Relaxed structures from a DFT study of W substituting for Al at the coincidence interface of Al3Sc(111) with Ta-terminated WC-type TaN(0001)

They can include metastable forms and reference structures, such as a clean host or a free molecule. Learned potentials proposed many of the starting structures, and made any amorphous part.

A periodic cell (Al53N36Sc18Ta48W), relaxed in r2SCAN with the first 36 atoms held:
156
Lattice="8.6688 5.0049 0 -8.6688 5.0049 0 -2.8896 1.6683 25.4146" pbc="T T T"
N -4.333 2.505 21.137
N -1.443 2.498 21.141
N -8.674 5.012 21.141
N -5.771 5.012 21.141
N -2.895 5.012 21.141
N 0.008 5.012 21.141
N 2.885 5.012 21.141
N -7.223 7.51 21.137
N -4.333 7.503 21.141
N -1.443 7.51 21.137
N 1.446 7.503 21.141
N -2.881 10.017 21.141
Ta -5.78 3.341 22.597
Ta -2.886 3.341 22.597
Ta -0.001 3.341 22.597
Ta -10.112 5.842 22.645
Ta -7.223 5.839 22.597
Ta -4.333 5.842 22.645
Ta -1.443 5.839 22.597
Ta 1.446 5.842 22.645
Ta 4.336 5.839 22.597
Ta -5.775 8.346 22.597
Ta -2.89 8.346 22.597
Ta 0.004 8.346 22.597
Al -1.443 2.571 24.921
Al -8.611 4.975 24.921
Al -5.834 4.975 24.921
Al -2.831 4.975 24.921
Al -0.055 4.975 24.921
Al 2.948 4.975 24.921
Al -4.333 7.576 24.921
Al 1.446 7.576 24.921
Al -2.945 9.98 24.921
Sc -4.333 2.505 25.113
Sc -7.223 7.51 25.113
Sc -1.443 7.51 25.113
Al -2.907 1.682 1.985
Al 0.02 1.681 1.983
Al -4.333 4.15 1.986
Al 1.447 4.15 1.983
Sc -7.223 4.173 1.954
Sc -1.442 4.172 1.958
Sc 4.335 4.173 1.953
Al -5.796 6.686 1.984
Al -2.87 6.686 1.986
Al -0.016 6.687 1.986
Al 2.912 6.688 1.985
Al -1.443 9.153 1.985
Sc -4.329 2.509 4.338
Sc 1.448 2.504 4.331
Sc -1.444 7.504 4.338
Al -1.441 2.508 4.357
Al -8.659 5.001 4.352
Al -5.782 5.005 4.353
Al -2.885 5.006 4.358
Al 0.001 5.005 4.357
Al 2.901 5.005 4.352
Al 5.776 5.001 4.354
Al -4.332 7.515 4.352
Al 1.449 7.518 4.353
Al -5.771 3.348 6.716
Al -2.89 3.342 6.738
Al 0.003 3.339 6.718
Al 2.9 3.34 6.71
Al -7.217 5.836 6.709
Sc -4.332 5.843 6.718
Al -1.444 5.844 6.738
Sc 1.457 5.847 6.709
Al 4.34 5.837 6.704
Sc 7.227 5.833 6.71
Al -2.891 8.335 6.717
Al 0.011 8.346 6.703
Al -0.008 1.656 9.07
Sc -7.224 4.175 9.091
Sc -1.425 4.165 9.124
Al 1.456 4.195 9.072
Sc 4.336 4.177 9.093
Al -5.76 6.668 9.073
Al 0.031 6.674 9.05
Al 2.892 6.681 9.055
Al 5.797 6.652 9.051
Al -1.446 9.181 9.055
Al -4.307 4.238 9.159
Al -2.928 6.624 9.158
Sc 1.453 2.504 11.346
Sc -1.405 7.535 11.345
Sc 4.335 7.466 11.345
Al -1.447 2.547 11.552
Al -8.618 4.993 11.565
Al -5.741 5.005 11.559
Al -0.034 4.992 11.551
Al 2.929 4.976 11.564
Al 5.758 4.974 11.572
Al -4.311 7.482 11.559
Al 1.466 7.549 11.57
W -2.866 4.996 11.702
Ta 1.454 5.853 13.825
Ta -1.448 10.836 13.826
Ta -2.889 3.333 13.904
Ta -5.762 3.353 13.904
Ta -0.022 3.354 13.896
Ta -1.436 5.848 13.904
Ta 4.348 5.83 13.911
Ta -7.226 5.854 13.906
Ta -4.359 5.858 13.87
Ta -5.788 8.343 13.906
Ta -2.89 8.326 13.905
Ta 0.019 8.341 13.91
N -4.333 2.505 15.377
N -1.443 2.499 15.361
N -8.671 5.009 15.358
N -5.778 5.012 15.372
N -2.892 5.012 15.356
N 0.007 5.013 15.361
N 2.888 5.011 15.357
N -7.233 7.517 15.364
N -4.335 7.51 15.372
N -1.441 7.512 15.378
N 1.456 7.51 15.357
N -2.882 10.006 15.357
Ta -5.777 3.34 16.799
Ta -2.888 3.339 16.802
Ta 0.001 3.341 16.796
Ta -10.112 5.842 16.79
Ta -7.225 5.845 16.798
Ta -4.334 5.844 16.801
Ta -1.442 5.843 16.802
Ta 1.447 5.843 16.79
Ta 4.336 5.842 16.799
Ta -5.78 8.347 16.798
Ta -2.887 8.345 16.799
Ta 0.002 8.346 16.799
N -1.442 2.502 18.25
N -8.67 5.01 18.25
N 0.006 5.01 18.25
N 2.889 5.01 18.25
N -4.333 2.505 18.252
N -5.778 5.01 18.252
N -2.889 5.01 18.252
N -7.224 7.512 18.251
N -4.334 7.511 18.252
N -1.443 7.512 18.252
N 1.447 7.508 18.251
N -2.885 10.014 18.251
Ta -5.778 3.34 19.702
Ta -2.888 3.34 19.701
Ta 0.002 3.34 19.701
Ta -10.112 5.842 19.705
Ta -7.223 5.843 19.701
Ta -4.333 5.843 19.707
Ta -1.443 5.842 19.701
Ta 1.447 5.843 19.706
Ta 4.336 5.842 19.701
Ta -5.778 8.345 19.701
Ta -2.888 8.345 19.702
Ta 0.002 8.345 19.701

A periodic cell (Al53N36Sc18Ta48W), relaxed in r2SCAN with the first 36 atoms held:
156
Lattice="8.6688 5.0049 0 -8.6688 5.0049 0 -2.8896 1.6683 25.4146" pbc="T T T"
N -4.333 2.505 21.137
N -1.443 2.498 21.141
N -8.674 5.012 21.141
N -5.771 5.012 21.141
N -2.895 5.012 21.141
N 0.008 5.012 21.141
N 2.885 5.012 21.141
N -7.223 7.51 21.137
N -4.333 7.503 21.141
N -1.443 7.51 21.137
N 1.446 7.503 21.141
N -2.881 10.017 21.141
Ta -5.78 3.341 22.597
Ta -2.886 3.341 22.597
Ta -0.001 3.341 22.597
Ta -10.112 5.842 22.645
Ta -7.223 5.839 22.597
Ta -4.333 5.842 22.645
Ta -1.443 5.839 22.597
Ta 1.446 5.842 22.645
Ta 4.336 5.839 22.597
Ta -5.775 8.346 22.597
Ta -2.89 8.346 22.597
Ta 0.004 8.346 22.597
Al -1.443 2.571 24.921
Al -8.611 4.975 24.921
Al -5.834 4.975 24.921
Al -2.831 4.975 24.921
Al -0.055 4.975 24.921
Al 2.948 4.975 24.921
Al -4.333 7.576 24.921
Al 1.446 7.576 24.921
Al -2.945 9.98 24.921
Sc -4.333 2.505 25.113
Sc -7.223 7.51 25.113
Sc -1.443 7.51 25.113
Al -2.913 1.684 1.983
Al 0.013 1.686 1.983
Al -4.338 4.149 1.985
Sc -7.231 4.178 1.959
Sc -1.447 4.176 1.95
Al 1.441 4.155 1.984
Sc 4.328 4.177 1.959
Al -5.804 6.692 1.979
Al -2.872 6.691 1.985
Al -0.021 6.692 1.983
Al 2.903 6.689 1.988
Al -1.45 9.162 1.987
Al -1.452 2.516 4.35
Sc 1.436 2.511 4.328
Al -2.88 5.005 4.348
Al 5.772 5.013 4.349
Sc -1.446 7.522 4.336
Al 1.439 7.516 4.347
Sc 4.325 7.508 4.336
Al -8.661 5.013 4.364
Al -5.797 5.009 4.358
Al -0.011 5.012 4.353
Al 2.89 5.001 4.364
Al -4.343 7.528 4.356
Sc -1.455 0.847 6.705
Al -5.778 3.339 6.717
Al -2.893 3.342 6.733
Al -0.011 3.348 6.703
Sc -4.318 5.837 6.685
Al 4.322 5.83 6.71
Al -1.445 5.85 6.732
Sc 1.436 5.852 6.706
Al -2.885 8.347 6.719
Al 0.011 8.366 6.711
Al 2.866 3.293 6.79
Al -7.191 5.891 6.793
Al 0.092 1.679 9.027
Al 1.487 4.097 9.03
W -5.744 6.662 9.043
Al -2.851 1.671 9.076
Sc -1.431 4.172 9.109
Sc 4.354 4.193 9.112
Al -4.355 4.266 9.1
Al -2.976 6.658 9.099
Al 0.023 6.651 9.077
Al 2.879 6.661 9.066
Al -1.434 9.202 9.069
Sc 1.442 9.159 9.111
Sc -4.32 2.502 11.357
Sc 1.453 2.504 11.353
Sc -1.433 7.503 11.357
Al -5.792 5.063 11.507
Al -4.386 7.497 11.505
Al -1.432 2.529 11.572
Al -8.629 4.989 11.598
Al -2.832 4.978 11.586
Al -0.011 4.991 11.571
Al 2.93 4.987 11.599
Al 5.751 4.985 11.586
Al 1.452 7.55 11.586
Ta -4.325 5.839 13.824
Ta 1.452 5.848 13.832
Ta -1.444 10.841 13.832
Ta -2.878 3.336 13.915
Ta 0.004 3.339 13.92
Ta -5.774 3.354 13.9
Ta -7.22 5.839 13.911
Ta -1.434 5.837 13.915
Ta 4.337 5.847 13.918
Ta -5.773 8.345 13.91
Ta -2.898 8.335 13.9
Ta -0.001 8.343 13.917
N -4.332 2.508 15.374
N -1.44 2.498 15.363
N -8.673 5.007 15.36
N -5.769 5.011 15.359
N -2.885 5.007 15.359
N 0.011 5.01 15.363
N 2.889 5.014 15.36
N -7.219 7.509 15.376
N -4.331 7.502 15.359
N -1.444 7.509 15.374
N 1.452 7.509 15.357
N -2.883 10.01 15.357
Ta -5.775 3.34 16.798
Ta -2.886 3.338 16.801
Ta 0.005 3.338 16.801
Ta -10.111 5.84 16.792
Ta -7.221 5.842 16.799
Ta -4.33 5.841 16.79
Ta -1.441 5.842 16.801
Ta 1.449 5.843 16.792
Ta 4.338 5.842 16.801
Ta -5.776 8.345 16.799
Ta -2.886 8.344 16.798
Ta 0.003 8.344 16.8
N -4.332 2.506 18.253
N -1.441 2.502 18.252
N -8.669 5.009 18.251
N -5.774 5.009 18.25
N -2.889 5.009 18.251
N 0.006 5.009 18.252
N 2.89 5.009 18.251
N -7.221 7.51 18.253
N -4.332 7.507 18.25
N -1.442 7.51 18.253
N 1.448 7.508 18.251
N -2.884 10.014 18.251
Ta -5.777 3.34 19.701
Ta -2.887 3.34 19.702
Ta 0.002 3.34 19.702
Ta -10.111 5.842 19.706
Ta -7.222 5.842 19.701
Ta -4.332 5.842 19.706
Ta -1.443 5.842 19.701
Ta 1.447 5.842 19.706
Ta 4.337 5.842 19.701
Ta -5.777 8.345 19.701
Ta -2.888 8.344 19.701
Ta 0.002 8.345 19.702

A slab (Al53N36Sc18Ta48W), relaxed in r2SCAN with the first 36 atoms held:
156
Lattice="8.6688 5.0049 0 -8.6688 5.0049 0 0 0 36.1" pbc="T T F"
N -0.005 0.007 13.74
N -4.333 2.506 13.737
N -1.443 2.498 13.74
N 1.446 2.506 13.737
N -5.771 5.012 13.74
N -2.895 5.012 13.74
N 0.008 5.012 13.74
N 2.885 5.012 13.74
N 5.788 5.012 13.74
N -4.333 7.503 13.74
N -1.443 7.511 13.737
N 1.446 7.503 13.74
Ta -1.443 0.837 15.244
Ta 1.446 0.835 15.197
Ta -5.78 3.341 15.197
Ta -2.886 3.341 15.197
Ta -0.001 3.341 15.197
Ta 2.894 3.341 15.197
Ta 5.779 3.341 15.197
Ta -4.333 5.842 15.244
Ta -1.443 5.84 15.197
Ta 1.447 5.842 15.244
Ta 4.336 5.84 15.197
Ta 0.004 8.346 15.197
Al -1.443 2.571 17.52
Al 4.336 2.571 17.52
Al -8.611 4.976 17.52
Al -5.834 4.976 17.52
Al -2.831 4.976 17.52
Al -0.055 4.976 17.52
Al 2.948 4.976 17.52
Al 5.724 4.976 17.52
Al 1.446 7.576 17.52
Sc -4.333 2.506 17.713
Sc 1.446 2.506 17.713
Sc -1.443 7.511 17.713
W -2.889 5.008 4.554
Ta 1.428 0.843 6.492
Ta -2.888 3.334 6.493
Ta -5.753 3.355 6.484
Ta -0.024 3.355 6.484
Ta 2.877 3.353 6.493
Ta -4.338 5.845 6.493
Ta -1.439 5.846 6.493
Ta 1.464 5.848 6.493
Ta 4.333 5.823 6.493
Ta 7.229 5.824 6.492
Ta -2.888 8.317 6.485
Ta 0.016 8.358 6.493
N 0.001 0.004 7.971
N -1.417 2.496 7.984
N 1.444 2.507 7.958
N 4.341 2.533 7.983
N -5.799 4.991 7.983
N -2.888 5.009 7.975
N 0.023 4.991 7.984
N 2.891 5.008 7.971
N 5.781 5.006 7.958
N -1.448 7.538 7.983
N 1.449 7.512 7.958
N 4.31 7.502 7.983
Ta -1.443 0.839 9.396
Ta 1.447 0.836 9.395
Ta -5.781 3.338 9.395
Ta -2.888 3.338 9.397
Ta 0.005 3.338 9.395
Ta 2.893 3.34 9.396
Ta 5.781 3.344 9.395
Ta -4.335 5.844 9.398
Ta -1.442 5.844 9.397
Ta 1.445 5.841 9.396
Ta 4.336 5.844 9.396
Ta 0 8.344 9.395
N 0.001 0.004 10.852
N -4.334 2.505 10.854
N -1.443 2.504 10.854
N 1.446 2.506 10.854
N 4.336 2.506 10.854
N -5.778 5.009 10.854
N -2.889 5.009 10.851
N 0.003 5.009 10.854
N 2.89 5.009 10.852
N 5.782 5.009 10.855
N -1.443 7.512 10.854
N 1.447 7.51 10.855
Ta -1.443 0.838 12.306
Ta 1.446 0.838 12.3
Ta -5.778 3.34 12.301
Ta -2.888 3.34 12.299
Ta 0.002 3.34 12.301
Ta 2.891 3.34 12.3
Ta 5.781 3.34 12.301
Ta -4.333 5.843 12.305
Ta -1.443 5.843 12.299
Ta 1.446 5.843 12.306
Ta 4.336 5.843 12.3
Ta 0.001 8.345 12.3
Sc -1.442 0.837 19.961
Al -5.795 3.351 20.002
Al -2.87 3.351 20.002
Al -0.015 3.35 20.005
Al 2.909 3.351 20.002
Al 5.764 3.351 20.003
Al -7.222 5.821 20.001
Sc -4.332 5.843 19.968
Al -1.443 5.819 20
Sc 1.447 5.842 19.961
Al 4.337 5.818 19.999
Al 0.02 8.357 20
Sc -7.222 4.178 22.349
Al -2.889 1.673 22.364
Al -0.002 1.672 22.372
Al 2.892 1.673 22.376
Al -4.336 4.184 22.373
Sc -1.448 4.178 22.352
Al 1.447 4.181 22.371
Sc 4.335 4.174 22.35
Al 7.224 4.181 22.366
Al -2.896 6.678 22.376
Al 0.001 6.681 22.364
Al 2.887 6.678 22.366
Sc -4.337 2.507 24.739
Al -1.451 2.506 24.716
Sc 1.438 2.515 24.745
Al 4.333 2.504 24.741
Al -8.656 5.008 24.737
Al -5.774 5.018 24.739
Al -2.892 5.015 24.749
Al 0 5.021 24.717
Al 2.901 5.005 24.738
Al 5.776 5.01 24.721
Sc -1.443 7.521 24.739
Al 1.445 7.52 24.723
Sc 7.213 5.841 27.043
Sc 1.446 5.861 27.045
Al 1.43 0.879 27.137
Al -2.906 3.318 27.113
Al -0.004 3.347 27.102
Al 2.852 3.339 27.142
Al -5.768 3.351 27.127
Sc -4.344 5.855 27.147
Al -1.429 5.88 27.114
Al -2.889 8.339 27.126
Al 4.334 5.885 27.152
Al -0.028 8.335 27.151
Sc 4.33 4.128 29.441
Sc -7.178 4.215 29.441
Sc -1.428 4.174 29.404
Al -0.039 1.698 29.532
Al -4.272 4.001 29.483
Al 1.412 4.205 29.534
Al -2.701 6.723 29.485
Al 5.781 6.648 29.591
Al 0.034 6.701 29.587
Al 2.914 6.655 29.613
Al -1.407 9.183 29.611

A slab (Al53N36Sc18Ta48W), relaxed in r2SCAN with the first 36 atoms held:
156
Lattice="8.6688 5.0049 0 -8.6688 5.0049 0 0 0 36.1" pbc="T T F"
N -0.005 0.007 13.74
N -4.333 2.506 13.737
N -1.443 2.498 13.74
N 1.446 2.506 13.737
N -5.771 5.012 13.74
N -2.895 5.012 13.74
N 0.008 5.012 13.74
N 2.885 5.012 13.74
N 5.788 5.012 13.74
N -4.333 7.503 13.74
N -1.443 7.511 13.737
N 1.446 7.503 13.74
Ta -1.443 0.837 15.244
Ta 1.446 0.835 15.197
Ta -5.78 3.341 15.197
Ta -2.886 3.341 15.197
Ta -0.001 3.341 15.197
Ta 2.894 3.341 15.197
Ta 5.779 3.341 15.197
Ta -4.333 5.842 15.244
Ta -1.443 5.84 15.197
Ta 1.447 5.842 15.244
Ta 4.336 5.84 15.197
Ta 0.004 8.346 15.197
Al -1.443 2.571 17.52
Al 4.336 2.571 17.52
Al -8.611 4.976 17.52
Al -5.834 4.976 17.52
Al -2.831 4.976 17.52
Al -0.055 4.976 17.52
Al 2.948 4.976 17.52
Al 5.724 4.976 17.52
Al 1.446 7.576 17.52
Sc -4.333 2.506 17.713
Sc 1.446 2.506 17.713
Sc -1.443 7.511 17.713
Ta -1.443 0.838 6.5
Ta 1.446 0.838 6.499
Ta -5.778 3.34 6.499
Ta -2.888 3.34 6.499
Ta 0.001 3.34 6.499
Ta 2.891 3.34 6.499
Ta 5.78 3.34 6.499
Ta -4.333 5.843 6.5
Ta -1.444 5.843 6.5
Ta 1.446 5.843 6.5
Ta 4.336 5.843 6.5
Ta 0.001 8.345 6.499
N 0.001 0.004 7.973
N -4.333 2.506 7.973
N -1.443 2.506 7.973
N 1.446 2.506 7.973
N 4.336 2.506 7.973
N -5.778 5.009 7.973
N -2.888 5.009 7.973
N 0.001 5.009 7.973
N 2.891 5.009 7.973
N 5.781 5.009 7.973
N -1.443 7.511 7.973
N 1.446 7.511 7.973
Ta -1.443 0.838 9.397
Ta 1.446 0.838 9.396
Ta -5.778 3.34 9.396
Ta -2.888 3.34 9.396
Ta 0.001 3.34 9.396
Ta 2.891 3.34 9.396
Ta 5.781 3.34 9.396
Ta -4.333 5.843 9.397
Ta -1.443 5.843 9.396
Ta 1.446 5.843 9.397
Ta 4.336 5.843 9.396
Ta 0.002 8.345 9.396
N 0.001 0.004 10.852
N -4.333 2.506 10.851
N -1.443 2.505 10.852
N 1.446 2.506 10.851
N 4.336 2.505 10.852
N -5.777 5.009 10.852
N -2.889 5.009 10.852
N 0.002 5.009 10.852
N 2.89 5.009 10.852
N 5.782 5.009 10.852
N -1.443 7.511 10.851
N 1.446 7.51 10.852
Ta -1.443 0.838 12.307
Ta 1.446 0.838 12.302
Ta -5.778 3.34 12.302
Ta -2.888 3.34 12.302
Ta 0.001 3.34 12.302
Ta 2.891 3.34 12.302
Ta 5.781 3.34 12.302
Ta -4.333 5.843 12.307
Ta -1.443 5.843 12.302
Ta 1.446 5.843 12.307
Ta 4.336 5.843 12.302
Ta 0.001 8.345 12.302
Sc -1.443 0.841 19.967
Al -5.795 3.348 20.002
Al -2.871 3.352 19.999
Al -0.017 3.35 20.001
Al 2.911 3.353 20.002
Al 5.766 3.351 20.002
Al -7.223 5.817 20.001
Sc -4.333 5.843 19.961
Al -1.444 5.819 19.998
Sc 1.443 5.839 19.967
Al 4.336 5.822 20.001
Al 0.018 8.355 20.003
Sc -1.45 4.177 22.347
Sc 4.342 4.182 22.349
Al -2.878 1.676 22.372
Al -0.011 1.671 22.383
Al 2.895 1.671 22.366
Al -4.336 4.18 22.367
Al 1.441 4.185 22.382
Al 7.227 4.176 22.36
Al -2.893 6.677 22.367
Al 0.002 6.666 22.37
Al 2.89 6.675 22.361
Sc 1.443 9.17 22.351
Sc -4.333 2.509 24.729
Sc 1.457 2.5 24.739
Al -5.775 5.003 24.732
Al -2.888 5.008 24.722
Al 2.906 5.006 24.724
Al 5.8 5.025 24.716
Al -4.325 7.512 24.733
Sc -1.444 7.512 24.729
Al 1.44 7.489 24.716
Al 0.011 10.002 24.722
Al -1.412 2.552 24.81
Al -0.022 4.957 24.81
Al 1.432 0.923 27.133
Al -5.72 3.326 27.112
Al -2.806 3.341 27.102
W 0.006 3.339 27.131
Al 2.811 3.311 27.134
Sc -4.317 5.835 27.06
Al -1.401 5.775 27.103
Sc 7.23 5.818 27.077
Sc 1.473 5.852 27.078
Al 4.35 5.87 27.121
Al -2.846 8.303 27.111
Al -0.014 8.319 27.122
Al 0.09 1.674 29.439
Al 1.492 4.096 29.438
Sc 4.38 4.157 29.397
Sc 1.484 9.149 29.397
Al -4.318 4.107 29.522
Sc -1.416 4.159 29.459
Al -5.759 6.666 29.536
Al -2.82 6.698 29.519
Al 2.93 6.645 29.588
Al -0.012 6.711 29.618
Al 5.745 6.673 29.62
Al -1.396 9.159 29.582

A slab (Al53N36Sc18Ta48W), relaxed in r2SCAN with the first 36 atoms held:
156
Lattice="8.6688 5.0049 0 -8.6688 5.0049 0 0 0 36.1" pbc="T T F"
N -0.005 0.007 13.74
N -4.333 2.506 13.737
N -1.443 2.498 13.74
N 1.446 2.506 13.737
N -5.771 5.012 13.74
N -2.895 5.012 13.74
N 0.008 5.012 13.74
N 2.885 5.012 13.74
N 5.788 5.012 13.74
N -4.333 7.503 13.74
N -1.443 7.511 13.737
N 1.446 7.503 13.74
Ta -1.443 0.837 15.244
Ta 1.446 0.835 15.197
Ta -5.78 3.341 15.197
Ta -2.886 3.341 15.197
Ta -0.001 3.341 15.197
Ta 2.894 3.341 15.197
Ta 5.779 3.341 15.197
Ta -4.333 5.842 15.244
Ta -1.443 5.84 15.197
Ta 1.447 5.842 15.244
Ta 4.336 5.84 15.197
Ta 0.004 8.346 15.197
Al -1.443 2.571 17.52
Al 4.336 2.571 17.52
Al -8.611 4.976 17.52
Al -5.834 4.976 17.52
Al -2.831 4.976 17.52
Al -0.055 4.976 17.52
Al 2.948 4.976 17.52
Al 5.724 4.976 17.52
Al 1.446 7.576 17.52
Sc -4.333 2.506 17.713
Sc 1.446 2.506 17.713
Sc -1.443 7.511 17.713
Ta -1.444 0.838 6.499
Ta 1.446 0.838 6.499
Ta -5.778 3.34 6.499
Ta -2.888 3.34 6.499
Ta 0.001 3.34 6.499
Ta 2.891 3.34 6.499
Ta 5.78 3.34 6.499
Ta -4.333 5.843 6.499
Ta -1.444 5.843 6.499
Ta 1.446 5.843 6.499
Ta 4.336 5.843 6.499
Ta 0.001 8.345 6.499
N 0.001 0.004 7.973
N -4.333 2.506 7.973
N -1.443 2.506 7.973
N 1.446 2.506 7.973
N 4.336 2.506 7.973
N -5.778 5.009 7.973
N -2.888 5.009 7.973
N 0.001 5.009 7.973
N 2.891 5.009 7.973
N 5.781 5.009 7.973
N -1.443 7.511 7.973
N 1.446 7.511 7.973
Ta -1.443 0.838 9.396
Ta 1.446 0.838 9.396
Ta -5.778 3.34 9.396
Ta -2.888 3.34 9.396
Ta 0.001 3.34 9.396
Ta 2.891 3.34 9.396
Ta 5.781 3.34 9.396
Ta -4.333 5.843 9.396
Ta -1.443 5.843 9.396
Ta 1.446 5.843 9.396
Ta 4.336 5.843 9.396
Ta 0.001 8.345 9.396
N 0 0.004 10.851
N -4.333 2.506 10.851
N -1.443 2.505 10.851
N 1.446 2.506 10.851
N 4.336 2.505 10.851
N -5.777 5.009 10.851
N -2.889 5.009 10.851
N 0.002 5.009 10.851
N 2.89 5.009 10.851
N 5.782 5.009 10.851
N -1.443 7.511 10.851
N 1.446 7.51 10.851
Ta -1.443 0.838 12.307
Ta 1.446 0.838 12.301
Ta -5.778 3.34 12.302
Ta -2.888 3.34 12.301
Ta 0.002 3.34 12.302
Ta 2.891 3.34 12.301
Ta 5.781 3.34 12.302
Ta -4.333 5.843 12.307
Ta -1.444 5.843 12.301
Ta 1.446 5.843 12.307
Ta 4.336 5.843 12.301
Ta 0.001 8.345 12.301
Sc -1.446 0.838 19.963
Al -5.798 3.353 20
Al -2.872 3.352 20.001
Al -0.018 3.352 20
Al 2.906 3.353 20.003
Al 5.76 3.352 20.001
Al -7.225 5.822 20.001
Sc -4.333 5.842 19.968
Al -1.445 5.819 19.999
Sc 1.445 5.845 19.962
Al 4.334 5.821 20.003
Al 0.016 8.358 20.003
Sc -1.447 4.176 22.346
Al -2.886 1.674 22.372
Al -0.004 1.674 22.363
Al 2.892 1.673 22.369
Sc -7.228 4.179 22.354
Al -4.337 4.179 22.37
Al 1.444 4.181 22.363
Sc 4.331 4.176 22.356
Al 7.223 4.181 22.371
Al -2.894 6.678 22.371
Al 0.002 6.676 22.371
Al 2.885 6.678 22.372
Al 0.003 0.01 24.736
Al -1.451 2.511 24.731
Sc 1.435 2.515 24.726
Al 4.328 2.522 24.736
Al -5.793 5.011 24.736
Al -2.895 5.015 24.721
Al -0.005 5.015 24.732
Al 2.889 5.006 24.737
Al 5.782 5.011 24.734
Sc -1.441 7.521 24.739
Al 1.445 7.51 24.735
Sc 4.33 7.507 24.741
Sc -1.437 0.85 27.084
Al -2.913 3.31 27.136
Al 0.021 3.331 27.11
Sc -4.33 5.843 27.068
Sc 1.441 5.836 27.084
Al 4.331 5.846 27.129
Al -1.427 5.885 27.137
Al -2.843 8.34 27.123
Al 2.92 8.314 27.124
Al 0.003 8.351 27.128
Al 1.485 0.898 27.175
Al 2.863 3.281 27.175
Sc -1.42 4.162 29.412
W -5.712 6.641 29.378
Al 0.169 1.696 29.513
Al 1.512 4.025 29.515
Sc 4.35 4.149 29.455
Sc -7.192 4.181 29.455
Al -2.918 1.717 29.567
Al -4.339 4.214 29.57
Al -2.921 6.666 29.571
Al -0.049 6.682 29.568
Al 2.928 6.668 29.56
Al -1.415 9.154 29.555

A slab (Al53N36Sc18Ta48W), relaxed in r2SCAN with the first 36 atoms held:
156
Lattice="8.6688 5.0049 0 -8.6688 5.0049 0 0 0 36.1" pbc="T T F"
N -0.005 0.007 13.74
N -4.333 2.506 13.737
N -1.443 2.498 13.74
N 1.446 2.506 13.737
N -5.771 5.012 13.74
N -2.895 5.012 13.74
N 0.008 5.012 13.74
N 2.885 5.012 13.74
N 5.788 5.012 13.74
N -4.333 7.503 13.74
N -1.443 7.511 13.737
N 1.446 7.503 13.74
Ta -1.443 0.837 15.244
Ta 1.446 0.835 15.197
Ta -5.78 3.341 15.197
Ta -2.886 3.341 15.197
Ta -0.001 3.341 15.197
Ta 2.894 3.341 15.197
Ta 5.779 3.341 15.197
Ta -4.333 5.842 15.244
Ta -1.443 5.84 15.197
Ta 1.447 5.842 15.244
Ta 4.336 5.84 15.197
Ta 0.004 8.346 15.197
Al -1.443 2.571 17.52
Al 4.336 2.571 17.52
Al -8.611 4.976 17.52
Al -5.834 4.976 17.52
Al -2.831 4.976 17.52
Al -0.055 4.976 17.52
Al 2.948 4.976 17.52
Al 5.724 4.976 17.52
Al 1.446 7.576 17.52
Sc -4.333 2.506 17.713
Sc 1.446 2.506 17.713
Sc -1.443 7.511 17.713
W 0.002 1.671 4.591
Ta -5.772 3.34 6.495
Ta -2.898 3.346 6.468
Ta 2.901 3.346 6.468
Ta 5.774 3.34 6.495
Ta 0.002 3.371 6.514
Ta -7.195 5.827 6.514
Ta -4.33 5.837 6.496
Ta -1.44 5.848 6.496
Ta 1.443 5.848 6.496
Ta 4.332 5.838 6.496
Ta 7.199 5.827 6.514
Ta 0.001 8.333 6.468
N 0.001 0.002 7.963
N -4.333 2.505 7.964
N -1.445 2.507 7.963
N 1.448 2.507 7.963
N 4.336 2.504 7.964
N -5.74 4.987 7.996
N -2.887 5.009 7.964
N 2.89 5.009 7.964
N 5.743 4.987 7.996
N 0.002 5.052 7.996
N -1.445 7.511 7.964
N 1.448 7.511 7.964
Ta -1.447 0.835 9.4
Ta -5.775 3.338 9.398
Ta -2.884 3.338 9.39
Ta 0.001 3.345 9.4
Ta 2.887 3.338 9.39
Ta 5.777 3.338 9.398
Ta -7.219 5.84 9.4
Ta -4.33 5.841 9.399
Ta -1.443 5.846 9.398
Ta 1.446 5.846 9.399
Ta 4.333 5.841 9.398
Ta 0.002 8.35 9.39
N 1.446 2.506 10.85
N 0 0.004 10.851
N -4.331 2.506 10.851
N -1.443 2.505 10.851
N 4.334 2.505 10.852
N -5.775 5.008 10.854
N -2.889 5.007 10.852
N 0.002 5.011 10.854
N 2.89 5.007 10.852
N 5.78 5.008 10.854
N -1.442 7.512 10.851
N 1.445 7.511 10.852
Ta -1.443 0.838 12.306
Ta 1.446 0.838 12.301
Ta -5.777 3.34 12.302
Ta -2.888 3.34 12.3
Ta 0.002 3.34 12.301
Ta 2.891 3.34 12.3
Ta 5.78 3.34 12.302
Ta -4.333 5.842 12.307
Ta -1.443 5.843 12.302
Ta 1.446 5.843 12.307
Ta 4.336 5.843 12.302
Ta 0.001 8.345 12.3
Sc -1.442 0.837 19.962
Al -5.795 3.351 20.002
Al -2.869 3.351 20.002
Al -0.015 3.35 20.006
Al 2.909 3.351 20.002
Al 5.764 3.351 20.003
Al -7.222 5.82 20.001
Sc -4.332 5.842 19.968
Al -1.442 5.819 20.001
Sc 1.448 5.842 19.961
Al 4.337 5.818 19.999
Al 0.021 8.357 20
Al -2.889 1.673 22.365
Al -0.002 1.671 22.372
Al 2.892 1.673 22.377
Sc -7.222 4.178 22.35
Al -4.335 4.184 22.374
Sc -1.448 4.178 22.352
Al 1.447 4.181 22.371
Sc 4.335 4.174 22.351
Al 7.224 4.181 22.367
Al -2.896 6.678 22.376
Al 0.002 6.681 22.365
Al 2.887 6.678 22.367
Sc -4.337 2.507 24.739
Al -1.451 2.506 24.717
Sc 1.438 2.515 24.746
Al 4.333 2.504 24.742
Al -8.656 5.008 24.737
Al -5.774 5.018 24.74
Al -2.892 5.014 24.749
Al 0 5.021 24.718
Al 2.901 5.005 24.738
Al 5.776 5.009 24.722
Sc -1.443 7.521 24.74
Al 1.445 7.519 24.724
Sc 7.213 5.841 27.043
Sc 1.446 5.861 27.046
Al 1.43 0.879 27.138
Al -2.906 3.318 27.114
Al -0.004 3.347 27.103
Al 2.853 3.339 27.142
Al -5.767 3.351 27.128
Sc -4.344 5.854 27.148
Al -1.429 5.88 27.115
Al -2.889 8.339 27.127
Al 4.334 5.885 27.153
Al -0.028 8.335 27.152
Sc 4.331 4.128 29.441
Sc -7.177 4.215 29.441
Sc -1.427 4.174 29.405
Al -0.039 1.698 29.533
Al -4.272 4.001 29.484
Al 1.412 4.205 29.534
Al -2.7 6.723 29.486
Al 5.782 6.648 29.592
Al 0.034 6.701 29.588
Al 2.914 6.655 29.614
Al -1.406 9.183 29.612
